Computed values

When Fe12AlGa3 (Imm2) is calculated with PBEsol+DMFT, the largest screened d-shell local moment in the paramagnetic phase is 1.475 μB, the largest instantaneous d-shell magnetic moment is 2.188 μB and the quasiparticle mass renormalisation is 3.668.
When a neutral Pd-site vacancy in MnPt4PdAs (No. 123) (28 atoms/cell) is calculated with PBEsol+DMFT, the largest screened d-shell local moment in the paramagnetic phase is 4.153 μB and the largest instantaneous d-shell magnetic moment is 4.231 μB.
We ran PBEsol+DMFT on Co2Pt7 (Fmmm) and found that its largest screened d-shell local moment in the paramagnetic phase is 1.667 μB and its largest instantaneous d-shell magnetic moment is 1.957 μB.
When Sc2Co3Au4 (No. 69) is calculated with PBEsol+DMFT, the largest screened d-shell local moment in the paramagnetic phase is 0.892 μB, the largest instantaneous d-shell magnetic moment is 1.599 μB and the quasiparticle mass renormalisation is 2.537.
We ran PBEsol+DMFT on an Au substitutional on Fe (site 2 of 2) in β-FeSi2 (1 in every 8 substituted) and found that its largest screened d-shell local moment in the paramagnetic phase is 0.236 μB and its largest instantaneous d-shell magnetic moment is 1.567 μB.
We ran PBEsol+DMFT on the (11-20) surface of MnSb2O6 (No. 162) (thickness t = 10.4 Å) and found that its largest screened d-shell local moment in the paramagnetic phase is 4.869 μB and its largest instantaneous d-shell magnetic moment is 4.882 μB.
We ran PBEsol+DMFT on D03 Fe3Ga (Fm-3m) and found that its largest screened d-shell local moment in the paramagnetic phase is 2.349 μB and its largest instantaneous d-shell magnetic moment is 2.628 μB.
When a K substitutional on Ba (site 1 of 2) in Ba3Fe2ZnO9 (No. 164) (1 in every 6 substituted) is calculated with PBEsol+DMFT, the largest screened d-shell local moment in the paramagnetic phase is 2.977 μB and the largest instantaneous d-shell magnetic moment is 3.238 μB.
We ran PBEsol+DMFT on a Mg substitutional on Ag in NaAg3TiTe4 (No. 215) (1 in every 12 substituted) and found that its largest screened d-shell local moment in the paramagnetic phase is 0.644 μB and its largest instantaneous d-shell magnetic moment is 1.614 μB.
We ran PBEsol+DMFT on a Fe substitutional on Co in CoPd5 (No. 155) (1 in every 4 substituted) and found that its largest screened d-shell local moment in the paramagnetic phase is 3.096 μB and its largest instantaneous d-shell magnetic moment is 3.189 μB.
When the (100) surface of FePt2Ga (No. 139) (thickness t = 7.8 Å) is calculated with PBEsol+DMFT, the largest screened d-shell local moment in the paramagnetic phase is 2.853 μB and the largest instantaneous d-shell magnetic moment is 2.958 μB.
We ran PBEsol+DMFT on the (100) surface of RhPd3 (No. 139) (thickness t = 3.9 Å) and found that its largest screened d-shell local moment in the paramagnetic phase is 0.606 μB, its largest instantaneous d-shell magnetic moment is 1.361 μB and its quasiparticle mass renormalisation is 1.487.